Simulation summary

HISS run on alpha-quartz SiO2 (P3221), P on Si's site next to interstitial O, net spin 0 μB at charge +1 and 1 μB at charge 0, in a metastable form at charge 0 (remark: a lower electronic state was found; one vibration describes it poorly; from an extrapolated curve; such values missed their lab check) finished: electron–phonon coupling strength (Huang–Rhys factor) in charge state 0, from the geometry of charge state +1 = 130
HSE06 run on monoclinic HfO2 (P21/c), Mg on Hf's site next to interstitial H, net spin 0 μB at charge +1 and 1 μB at charge 0 (remark: one charge is never the lowest (negative U); one vibration describes it poorly; from an extrapolated curve; such values missed their lab check) finished: electron–phonon coupling strength (Huang–Rhys factor) in charge state +1, from the geometry of charge state 0 = 40, electron–phonon coupling strength (Huang–Rhys factor) in charge state 0, from the geometry of charge state +1 = 140